First-principles data

r2SCAN run on amorphous In-Zn-O with In:Zn = 1:3, O atom (bonded to 4 Zn; 3.08 Å from the defect) at an O vacancy with one H 2.2 Å away (charge -1; as H on metal; the missing O was bonded to 1 In and 3 Zn; the metals nearest to the vacant site are Zn at 1.6 Å, In at 1.9 Å, Zn at 2.1 Å, Zn at 2.2 Å and Zn at 3.2 Å) (remark: not checked against measurements; a learned potential made the glass; the structure isn't a minimum in HSE06; it may ionize in a larger cell; metals trap two of the electrons, and in HSE06 such forms are almost never as stable as charge +1; without the cell's charged background, about 0.2 eV higher per unit of positive charge; with the core hole its sign may differ) finished: initial-state O 1s core-level shift (CLS) from the mean O binding energy in the defect-free film = -0.22 eV, initial-state O 1s core-level binding energy shift relative to the same atom in the defect-free structure = -0.15 eV
r2SCAN run on amorphous In-Zn-O with In:Zn = 2:1, O atom (bonded to 3 In; to 3 In and 1 Zn without the defect; 1.52 Å from the defect) at interstitial H (charge +1; as a hydroxyl; nearest metals In at 2.6 Å, In at 2.7 Å, In at 2.7 Å, Zn at 2.8 Å and In at 2.9 Å) (remark: not checked against measurements; a learned potential made the glass; includes a lasting rearrangement of the glass; without the cell's charged background, about 0.2 eV higher per unit of positive charge; with the core hole its sign may differ) finished: initial-state O 1s core-level shift (CLS) from the mean O binding energy in the defect-free film = -0.04 eV, initial-state O 1s core-level binding energy shift relative to the same atom in the defect-free structure = -0.11 eV